DFT results

Q: What does r²SCAN give for RbCd$_3$RhO$_5$ (P2/m)?
A: The modulus of elasticity in shear is 49 GPa and the modulus of elasticity is 132 GPa.

Task: estimate the the RPA on formation and cohesion (on PBEsol's orbitals) result for TiP-type ZrAs (P63/mmc) (remark: from hcp Zr and grey As).
Answer: RPA energy of formation ΔE$_f$ -1.26 eV atom⁻¹

Task: estimate the r²SCAN result for Zn2TcO4 (C2221).
Answer: largest site-resolved magnetic moment 1.39 Bohr magnetons, μ_0M_s 0.00 T and E(lowest non-FM order) − E(FM) -202 meV per magnetic atom

Task: estimate the r2SCAN+rVV10 result for N$_3$S$_3$Cl$_3$ (P2$_1$/m).
Answer: crystallographic density D$_x$ 2.24 g/cm3, energy above the lowest-energy combination of other phases 386 meV/atom and cohesive energy E$_c$ 2.87 eV atom⁻¹
When N3S3Cl3 (phase not stated) is measured, the density is 2.09 g/cm³.

Task: estimate the r²SCAN result for NbSbO$_4$F$_2$ (I2$_1$2$_1$2$_1$).
Answer: E$_{form}$ -2.38 eV atom⁻¹

Task: estimate the HSE result for ordered Na$_{0.5}$Li$_{0.5}$LuO$_2$ (Cccm).
Answer: calculated band-gap energy 5.80 eV

Q: What does r2SCAN+rVV10 give for AgAuS (Cc)?
A: The E$_{form}$ is -0.12 eV atom⁻¹.

Task: estimate the r²SCAN result for Li$_4$PtO$_4$ (C2/m).
Answer: E$_{form}$ -1.63 eV atom⁻¹